When BaScCo4P4(100) surface (P4/mmm, no. 123) (ScCo2P2-terminated, with BaCo2P2 beneath) is calculated with DFT (r2SCAN), the workfunction is 4.6 eV.

We ran r²SCAN with HSE06 band edges on the point defect Ba_In in BaIn2O4 (P21/m, no. 11) (reduced coordinates (0.35, 0.25, 0.87), position 2e) and found that its PL FWHM (300 K, electron capture, initial charge 0) is 0.51 eV.